DFT results

FeIr intermetallic (R-3m), +3% biaxial strain in the (0001) plane / PET-OMat-S (machine-learned potential) / strain-induced change in total energy: 6.022 meV/atom / average of the two in-plane principal stresses (tension taken as positive): 6.362 GPa
Ga5N2As3 (Imm2) / PET-MAD-S 1.6 (machine-learned potential) / ΔHf: -0.28 eV atom⁻¹
K2TaNbO6 (R3m) / DFT-PBEsol / ΔHf: -2.70 eV atom⁻¹
MnPtNi6 (P4/mmm), -1% uniaxial strain along [110] / DFT-PBEsol / average volume per atom: 11.2 Å³ per atom
cadmium zinc telluride CdZn2Te3 (P3m1) / r2SCAN+D3(BJ) / G_VRH: 20.67 GPa / Hill-averaged Young's modulus: 54.26 GPa / c11: 78.93 GPa / c12: 32.89 GPa / c13: 29.84 GPa
InGa3Se2S2 (P3m1), -3% uniaxial strain along [1-100] / MACE-MPA-0+D3(BJ) (machine-learned potential) / strain-induced change in total energy: 5.574 meV/atom / uniaxial stress (tension positive): -2.440 GPa
InGa3O6 (Cm), -2% uniaxial strain along [100] / DFT-PBE / strain-induced change in total energy: 1.929 meV/atom / uniaxial stress (tension positive): -2.462 GPa
ScB7N8 (Cm) / r2SCAN+rVV10 / calculated band gap: 1.41 eV
CsSnI2Br (Imma), C2/m order / DFT-PBEsol / average volume per atom: 43.4 Å³ per atom
magnesium zinc tin oxide MgZnSn2O6 (R3) / MACE-MPA-0 (machine-learned potential) / ΔHf: -1.96 eV atom⁻¹
Sn2GeC (P-4m2) / DFT-PBE / unit cell dimension a: 3.964 Å / c-axis lattice parameter: 5.748 Å / density: 5.921 g/cm³ / average distance from each atom to its closest neighbor: 2.385 Å / shortest Ge–neighbor distance in the first coordination shell: 2.599 Å / largest Ge–ligand distance in the first coordination shell: 2.599 Å
GaAlNAs (P3m1) / SCAN / mean density of states in a window of roughly ±0.2 eV centred on EF: 0.087 states/eV per atom